Computed values

tetragonal HfO2
functional: vdW-DF-cx
theoretical band gap Eg: 4.6 eV
measured: HfO2 (phase not stated): band gap 6.0 eV (gate oxide)